{"formula": "tetragonal CrPd6In", "sg": "No. 123", "case": "neutral antisite Pd on the In sublattice, simulation box of 32 atoms", "xc": "MVS", "mean density of states in a window of roughly ±0.4 eV centred on EF [states/eV per atom]": 0.998, "net spin magnetization integrated over the cell [μ_B]": 0.000, "largest on-site spin moment [μ_B]": 3.524}
{"formula": "α-CuP2O4H4", "case": "neutral native H interstitial, simulation box of 44 atoms", "xc": "r2SCAN+D3(BJ)", "maximum change in position of a host atom [Å]": 0.549}
{"formula": "orthorhombic Pt6Cu5As(001) surface", "sg": "No. 71", "case": "slab thickness = 17.6 Å", "xc": "hybrid DFT (HSE06)", "mean density of states in a window of roughly ±0.2 eV centred on EF [states/eV per atom]": 0.317}
{"formula": "FeNi5", "sg": "P4/mmm", "xc": "DFT (LDA)", "mean density of states in a window of roughly ±0.2 eV centred on EF [states/eV per atom]": 1.273, "spin polarisation near the Fermi level [%]": -74.11, "largest on-site spin moment [μ_B]": 2.696}
{"formula": "orthorhombic MnGa2SbO8", "sg": "No. 65", "case": "neutral Ga vacancy, simulation box of 24 atoms", "xc": "hybrid DFT (HSE06)", "mean density of states in a window of roughly ±0.4 eV centred on EF [states/eV per atom]": 0.083, "spin polarisation near the Fermi level [%]": 94.77, "net spin magnetization integrated over the cell [μ_B]": 1, "largest on-site spin moment [μ_B]": 2.527}
{"formula": "Mg3Au2Ag2", "sg": "R-3m", "case": "(0001) surface, 6.7 Å film", "xc": "EAM (force field)", "surface energy γ [J/m2]": 1.1}
{"formula": "trigonal Li2TeCl6", "sg": "No. 162", "xc": "HSE06+D3", "theoretical lowest direct band-gap energy E_dir [eV]": 3.576, "mh* (harmonic average over directions) [m_0]": 2.099}
{"formula": "tetragonal BaPtGa3(100) surface", "sg": "No. 107", "case": "slab thickness = 11.2 Å", "xc": "DFT-PBEsol", "vacuum work function [eV]": 3.6}
{"formula": "tetragonal Au4Ag5(100) surface", "sg": "No. 139", "case": "slab thickness = 8.6 Å", "xc": "DFT (r2SCAN)", "remark": "doubtful", "vacuum work function [eV]": 4.4}
{"formula": "hexagonal Au3Ag2In", "sg": "No. 187", "case": "neutral In vacancy, simulation box of 24 atoms", "xc": "vdW-DF-cx", "remark": "doubtful", "mean density of states in a window of roughly ±0.4 eV centred on EF [states/eV per atom]": 0.331}
{"formula": "orthorhombic YAgHfS4", "sg": "No. 74", "case": "Ta-for-Hf substitution, 12.5% Ta doping", "xc": "DFT (r2SCAN)", "theoretical largest gap near EF [eV]": 0.518, "theoretical energy gap between occupied and unoccupied states [eV]": 0.189}
{"formula": "ZrCd", "sg": "P4/nmm", "xc": "DFT-PBEsol", "enthalpy of formation [eV atom⁻¹]": -0.1}